DFT results

W at the Rh(111)/TiN(111) coincidence interface with N-terminated TiN, lowest-energy site, one solute atom per 1.00 nm², 16:13 surface unit cell match, twist angle 13.9°, TiN strain -0.4% and -0.4% / r²SCAN (remark: an idealized interface, with no sites tried inside the TiN) / shortest W–Rh interatomic distance involving the solute: 2.63 Å / Q_Bader(W solute): 1.22 e / on-site moment of the W solute by Hirshfeld population analysis: 0.00 μB / volume of the Voronoi polyhedron around the W solute: 13.4 Å3